Computed values

formula; space group; case; functional; remark; result
Cu; Fm-3m; Co on Cu's site at the extrinsic stacking fault on (111); r2SCAN; -; "Bader charge of Co (on the site nearest the fault plane) 0.19 e; distance from Co to its nearest atom (on the site nearest the fault plane) 2.53 Å; Bader charge of Co (far from the fault) 0.19 e; distance from Co to its nearest atom (far from the fault) 2.531 Å; relaxation volume (far from the fault) 0.5 Å³"
polar dissociation of an isolated PtH2 molecule to PtH⁺ and H⁻ by electron impact; -; -; r2SCAN-D4//ωB97X-D3(BJ); not checked against measurements; thermochemical threshold energy at 0 K 11.98 eV